First-principles data

Crystal, Symmetry, Functional, Remark, Net magnetic moment [μB/atom]
Ga₄Hf₃O₁₂, #146, DFT (r2SCAN), -, 0.00
NaReSiO₆, #149, DFT (r2SCAN), -, 0.00
BiAsO₄ (bismuth arsenate), #11, DFT (r2SCAN), -, 0.00
NaCa2Si3O8(OH), P-1, DFT (r2SCAN), -, 0.00
La₂TaSbO₈, #8, hybrid DFT (HSE06), -, 0.00
Na3UN3, Pm-3m, DFT-PBE, -, 0.00
Ho₅O₅Br₃Cl₂, #129, r2SCAN+rVV10, 4f moments left out, 0.00
MoBr₃ (molybdenum tribromide), #193, r2SCAN+rVV10, -, 0.00
ReOCl₃ (rhenium oxytrichloride), #12, DFT (r2SCAN), -, 0.00
Tl₃CdCl₅, #140, DFT-PBE, -, 0.00
HgZn3S4, I-42m, DFT (r2SCAN), -, 0.00
beta-lithium ditellurite, -, DFT (r2SCAN), -, 0.00
Cs₂S₂ (dicesium disulfide), #189, r2SCAN+rVV10, -, 0.00
jadeite (NaAlSi₂O₆), -, DFT (r2SCAN), -, 0.00
KPdAlBr₆, #2, r2SCAN+rVV10, -, 0.00
Mg3FeO4, R-3m, r2SCAN+U, the magnetic order is undecided, 0.50